First-principles data

formula & case & method & remark & result \\
\hline
α-cristobalite SiO2(101) surface with 4.9 single silanol groups per nm² & C atom (in C9H17N2O3Zr; bonded to 2 H, N and O) of the adsorbed product of the step O-Zr(C5H5)(NMe2)2* + O3 → O-Zr(C5H5)(NMe2)(NMeCH2-OOOH)* (earlier: ZrCp(NMe2)3 binds at O-H and loses NMe2 as HNMe2), coverage 0.61 × 10¹⁴ cm⁻² & HSE06 ΔSCF on r²SCAN+rVV10 geometries & not checked against measurements; the product may have lower forms & carbon 1s binding energy minus that of carbon bonded to 3 hydrogen atoms and one nitrogen atom in gaseous ZrCp(NMe2)3 1.90 eV \\
hydroxylated monoclinic HfO2(-111), with 2.3 terminal OH and 2.3 bridging OH per nm² & C atom (bonded to 3 H and N; one of 6 alike) of intact adsorbed SiH(NMe2)3, coverage 0.76 per nm² & PBEsol ΔSCF on r²SCAN+rVV10 geometries & not checked against measurements & ΔBE(C 1s) vs. C bonded to 3 H and N in SiH(NMe2)3(g) -0.67 eV \\
pristine ruthenium (0001) substrate & C atom (bonded to H and 2 C, and to Ru of the surface; C-C 1.44 Å, C-surface Ru 2.17 Å; one of 2 alike) of intact adsorbed PhSH, coverage 0.99 × 10¹⁴ cm⁻² & RPBE ΔSCF on r²SCAN+rVV10 geometries & not checked against measurements; at best metastable, as a reacted form is lower & core-level C 1s binding-energy shift (relative to C bonded to H and 2 C in gaseous PhSH, 1.39 and 1.39 Å from its heavy neighbours, after adding the adsorbate-free surface's work function) -1.10 eV \\
bare α-Al2O3(0001) & C atom (bonded to 3 H and Si; one of 6 alike) of intact adsorbed SiMe3(NHSiMe3), coverage 0.73 per nm² & r²SCAN ΔSCF on r²SCAN+rVV10 geometries & not checked against measurements & core-level C 1s binding-energy shift (relative to C bonded to 3 H and Si in gaseous SiMe3(NHSiMe3)) -0.39 eV; initial-state part of the C 1s shift (relative to C bonded to 3 H and Si in gaseous SiMe3(NHSiMe3)) 0.59 eV; final-state (screening) part of the C 1s shift (relative to C bonded to 3 H and Si in gaseous SiMe3(NHSiMe3)) -0.98 eV \\
TiN(111) covered by 2/3 ML O + 1/3 ML OH, both on the N sites that continue the bulk lattice & C atom (in C5H9N2, which has no bond to the surface; bonded to H and 2 N) of reacted 1,3-dimethylimidazol-2-ylidene (turned into C5H9N2 (with H from the slab, with no bond to the surface)), coverage 1.08 × 10¹⁴ cm⁻² & RPBE ΔSCF on r²SCAN+rVV10 geometries & not checked against measurements; an idealized termination; other products may be lower; a charge-transfer final state, so the main line may lie higher & core-level C 1s binding-energy shift (relative to C bonded to 2 N in gaseous IMe, after adding the adsorbate-free surface's work function) 0.19 eV \\
clean (10-10) surface of AlN & C atom (in C3H9Si; bonded to 3 H and Si, and to Al of the surface) of reacted SiMe4 (split into C3H9Si (on Al and N) and CH3 (on Al)), coverage 1.08 × 10¹⁴ cm⁻² & r²SCAN ΔSCF on r²SCAN+rVV10 geometries & not checked against measurements; other products may be lower & core-level C 1s binding-energy shift (relative to C bonded to 3 H and Si in gaseous SiMe4) 0.09 eV; initial-state part of the C 1s shift (relative to C bonded to 3 H and Si in gaseous SiMe4) 1.63 eV; final-state (screening) part of the C 1s shift (relative to C bonded to 3 H and Si in gaseous SiMe4) -1.54 eV \\
pristine molybdenum (110) substrate & C atom (bonded to H and 2 C, and to 2 Mo of the surface) of intact adsorbed CoCp2, coverage 0.89 × 10¹⁴ cm⁻² & r²SCAN ΔSCF on r²SCAN+rVV10 geometries & not checked against measurements; partly dissociated, with a bond stretched by over 18% & ΔBE(C 1s) vs. C bonded to 4 H in gas-phase CH4, after adding the work function Φ of the adsorbate-free surface -2.11 eV; initial-state (IS) shift of the C 1s core-electron binding energy from that of C attached to 4 H in gaseous CH4, corrected by adding the adsorbate-free surface's work function 2.21 eV; relaxation contribution to the C 1s chemical shift relative to C bonded to 4 H in the free CH4 molecule, after addition of the adsorbate-free substrate's work function -4.32 eV \\
adsorbate-free Si(100) with buckled Si-Si dimers in a p(2×2) arrangement & C atom (in CH3; bonded to 3 H, and to Si of the surface) of reacted AlHMe2 (split into CH4Al (on Si) and CH3 (on Si)), coverage 0.85 × 10¹⁴ cm⁻² & PBEsol ΔSCF on r²SCAN+rVV10 geometries & not checked against measurements; other products may be lower & core-level C 1s binding-energy shift (relative to C bonded to 3 H and Al in gaseous AlHMe2) -0.89 eV \\
NH2/NH-terminated a-Si3N4 (4.3 NH2 nm⁻², 4.3 NH nm⁻²) & C atom (in C7H6O; bonded to H, O and C, and to N of the surface) of reacted benzaldehyde (inserted into a surface Si-N bond), coverage 0.86 × 10¹⁴ cm⁻² & HSE06 ΔSCF on r²SCAN+rVV10 geometries & not checked against measurements; one small patch, and a learned potential made the glass; the surface is metastable, as it has a lower form; other products may be lower & core-level C 1s binding-energy shift (relative to C bonded to H, O and C in gaseous benzaldehyde) -1.22 eV \\
clean (110) surface of RuAl & C atom (bonded to H, 2 C and Ru; C-C 1.42 to 1.43 Å, C-Ru 2.22 Å; one of 3 alike) of intact adsorbed Ru(EtCp)2, coverage 1.00 × 10¹⁴ cm⁻² & RPBE ΔSCF on r²SCAN+rVV10 geometries & not checked against measurements; partly dissociated, with a bond stretched by over 18%; at best metastable, as a reacted form is lower; a charge-transfer final state, so the main line may lie higher & ΔEB(C 1s) after adding the work function Φ of the adsorbate-free surface, relative to C bound to H, 2 C and Ru in gaseous (EtCp)2Ru (1.43, 1.43 and 2.18 Å from its non-H neighbors) -0.38 eV \\
clean anatase TiO2(101) & C atom (in C5HF6O2; bonded to 3 F and C; one of 2 alike) of reacted hexafluoroacetylacetone (enol) (split into C5HF6O2 (on Ti) and H (on O)), coverage 0.86 × 10¹⁴ cm⁻² & HSE06 ΔSCF on r²SCAN+rVV10 geometries & not checked against measurements; other products may be lower & C 1s core-level shift with respect to the C atom of gaseous hexafluoroacetylacetone that is bonded to 3 F and C and lies 1.32, 1.34, 1.35 and 1.54 Å from its heavy neighbours -1.12 eV \\
Ir(111), with a quarter layer of O in fcc hollows (2×2) & C atom (bonded to O and Co, and to Ir of the surface) of intact adsorbed CoCp(CO)2, coverage 0.98 per nm² & RPBE ΔSCF on r²SCAN+rVV10 geometries & not checked against measurements; partly dissociated, with a bond stretched by over 18%; at best metastable, as a reacted form is lower; a bond of the surface opens & XPS chemical shift of C 1s from C bonded to O and Co in gas-phase cyclopentadienylcobalt dicarbonyl, with the work function of the surface before adsorption added -1.48 eV \\
surface-hydroxylated m-ZrO2(-111) (4.5 OH_br/nm²) & C atom (in C5H9O2; bonded to 4 C) of reacted tBuCOOH (split into C5H9O2 (on Zr) and H (on O)), coverage 0.75 × 10¹⁴ cm⁻² & r²SCAN ΔSCF on r²SCAN+rVV10 geometries & not checked against measurements; other products may be lower & core-level C 1s binding-energy shift (relative to C bonded to 4 C in gaseous tBuCOOH) -1.09 eV; initial-state part of the C 1s shift (relative to C bonded to 4 C in gaseous tBuCOOH) -0.01 eV; final-state (screening) part of the C 1s shift (relative to C bonded to 4 C in gaseous tBuCOOH) -1.08 eV \\
clean (001)-oriented C54 TiSi2 surface & C atom (bonded to 3 H and C) of intact adsorbed C2H6, coverage 0.64 × 10¹⁴ cm⁻² & r²SCAN ΔSCF on r²SCAN+rVV10 geometries & not checked against measurements; the thin slab distorts; the surface is metastable, as it has a lower form & C 1s XPS chemical shift vs. C bonded to 3 H and C in C2H6 vapor with the adsorbate-free substrate's work function added -1.39 eV; carbon 1s binding energy shift excluding final-state relaxation (measured from C with 3 H and one C as bonded neighbours in C2H6 vapour, aligned to the vacuum level by adding the adsorbate-free work function) 0.63 eV; final-state relaxation component of the C 1s chemical shift referenced to C bonded to 3 H and C in the free C2H6 molecule after adding the work function of the surface without the adsorbate -2.02 eV \\
bare NiSi(010), in the setting Pnma, whose b is the shortest axis & C atom (in CH3; bonded to 3 H, and to Si of the surface) of reacted AlHMe2 (split into CH4Al (on Ni and Si) and CH3 (on Si)), coverage 0.89 per nm² & r²SCAN ΔSCF on r²SCAN+rVV10 geometries & not checked against measurements; the thin slab distorts; the surface is metastable, as it has a lower form; other products may be lower & core-level C 1s binding-energy shift (relative to C bonded to 3 H and Al in gaseous AlHMe2, after adding the adsorbate-free surface's work function) -1.45 eV; initial-state part of the C 1s shift (relative to C bonded to 3 H and Al in gaseous AlHMe2, after adding the adsorbate-free surface's work function) 1.03 eV; final-state (screening) part of the C 1s shift (relative to C bonded to 3 H and Al in gaseous AlHMe2, after adding the adsorbate-free surface's work function) -2.48 eV \\
clean Si-Co-Si trilayer-terminated CoSi2(111) & C atom (in C3H9Si; bonded to 3 H and Si; one of 3 alike) of reacted SiHMe3 (split into C3H9Si (on Co) and H (on Co and Si)), coverage 0.91 × 10¹⁴ cm⁻² & RPBE ΔSCF on r²SCAN+rVV10 geometries & not checked against measurements; other products may be lower & core-level C 1s binding-energy shift (relative to C bonded to 3 H and Si in gaseous SiHMe3, after adding the adsorbate-free surface's work function) -1.72 eV \\